Calculated properties

TlCrP2O7 (space group P21/c) | r²SCAN+U | free path beyond which half of the heat is carried at 300 K by the Boltzmann equation in r2SCAN+U: 2.6 nm | share of the heat-carrying phonons' scattering that is by four-phonon collisions at 300 K by the Boltzmann equation in r2SCAN+U: 18.0 %
Bi2MnPdO6 (space group C2/c) | r²SCAN+U | free path beyond which half of the heat is carried at 300 K by the Boltzmann equation in r2SCAN+U: 36.3 nm | share of the heat-carrying phonons' scattering that is by four-phonon collisions at 300 K by the Boltzmann equation in r2SCAN+U: 9.0 %
VO (space group Pmmn) | r²SCAN+U | free path beyond which half of the heat is carried at 300 K by the Boltzmann equation in r2SCAN+U: 76.1 nm | share of the heat-carrying phonons' scattering that is by four-phonon collisions in r2SCAN+U at 300 K: 6.24 %
manganese iron oxide (MnFeO3) (space group Ibca, no. 73) | r²SCAN+U | free path beyond which half of the heat is carried at 300 K by the Boltzmann equation in r2SCAN+U: 81.7 nm | share of the heat-carrying phonons' scattering that is by four-phonon collisions at 300 K by the Boltzmann equation in r2SCAN+U: 3.5 % | rise in the lattice thermal conductivity in r2SCAN+U at 300 K with one isotope of each element: 0.07 %
iron vanadium molybdenum oxide (FeVMoO7) (space group P-1, no. 2) | r²SCAN+U | free path beyond which half of the heat is carried at 300 K by the Boltzmann equation in r2SCAN+U: 1.8 nm | share of the heat-carrying phonons' scattering that is by four-phonon collisions at 300 K by the Boltzmann equation in r2SCAN+U: 36.0 %
GaCrTeO6 (space group P42nm) | r²SCAN+U | free path beyond which half of the heat is carried at 300 K by the Boltzmann equation in r2SCAN+U: 98.6 nm | share of the heat-carrying phonons' scattering that is by four-phonon collisions at 300 K by the Boltzmann equation in r2SCAN+U: 3.0 % | rise in the lattice thermal conductivity in r2SCAN+U at 300 K with one isotope of each element: 2.7 %
aluminum molybdenum oxide (AlMoO3) (space group P2_1/c, no. 14) | r²SCAN+U | free path beyond which half of the heat is carried at 300 K by the Boltzmann equation in r2SCAN+U: 64.2 nm | share of the heat-carrying phonons' scattering that is by four-phonon collisions at 300 K by the Boltzmann equation in r2SCAN+U: 2.2 %
barium copper oxide (Ba3Cu2O5) (space group Immm, no. 71) | r²SCAN+U | free path beyond which half of the heat is carried at 300 K by the Boltzmann equation in r2SCAN+U: 30.4 nm | share of the heat-carrying phonons' scattering that is by four-phonon collisions at 300 K by the Boltzmann equation in r2SCAN+U: 4.6 %
Cu2WO5 (space group C2/m) | r²SCAN+U | free path beyond which half of the heat is carried at 300 K by the Boltzmann equation in r2SCAN+U: 7.1 nm | share of the heat-carrying phonons' scattering that is by four-phonon collisions at 300 K by the Boltzmann equation in r2SCAN+U: 26.4 %
lanthanum molybdenum oxide (La5Mo2O12) (space group C2, no. 5) | r²SCAN+U | free path beyond which half of the heat is carried at 300 K by the Boltzmann equation in r2SCAN+U: 44.9 nm | share of the heat-carrying phonons' scattering that is by four-phonon collisions at 300 K by the Boltzmann equation in r2SCAN+U: 4.3 % | share of the lattice thermal conductivity in r2SCAN+U at 300 K that is left in grains of 50 nm: 56.7 %
perovskite CaMnO3 (space group Pnma, no. 62) | r²SCAN+U | free path beyond which half of the heat is carried at 300 K by the Boltzmann equation in r2SCAN+U: 40.7 nm | share of the heat-carrying phonons' scattering that is by four-phonon collisions at 300 K by the Boltzmann equation in r2SCAN+U: 7.1 %
magnesium manganese oxide (MgMn5O8) (space group I-4m2, no. 119) | r²SCAN+U | free path beyond which half of the heat is carried at 300 K by the Boltzmann equation in r2SCAN+U: 75.1 nm | share of the heat-carrying phonons' scattering that is by four-phonon collisions at 300 K by the Boltzmann equation in r2SCAN+U: 4.2 %
NiTeO4 (space group P2_1/c, no. 14) | r²SCAN+U | free path beyond which half of the heat is carried at 300 K by the Boltzmann equation in r2SCAN+U: 56.2 nm | share of the heat-carrying phonons' scattering that is by four-phonon collisions at 300 K by the Boltzmann equation in r2SCAN+U: 4.2 %
inverse spinel NiGa2O4 (space group Imma, no. 74) | r²SCAN+U | free path beyond which half of the heat is carried at 300 K by the Boltzmann equation in r2SCAN+U: 247.9 nm | share of the heat-carrying phonons' scattering that is by four-phonon collisions at 300 K by the Boltzmann equation in r2SCAN+U: 3.0 %
dysprosium manganese platinum oxide (Dy2MnPtO6) (space group P2_1/c, no. 14) | r²SCAN+U | free path beyond which half of the heat is carried at 300 K by the Boltzmann equation in r2SCAN+U: 24.4 nm | share of the heat-carrying phonons' scattering that is by four-phonon collisions at 300 K by the Boltzmann equation in r2SCAN+U: 21.0 %
ordered Ba0.25Sr0.75MnO3 (space group P-6m2, no. 187) | r²SCAN+U | free path beyond which half of the heat is carried at 300 K by the Boltzmann equation in r2SCAN+U: 4.1 nm | share of the heat-carrying phonons' scattering that is by four-phonon collisions at 300 K by the Boltzmann equation in r2SCAN+U: 18.2 %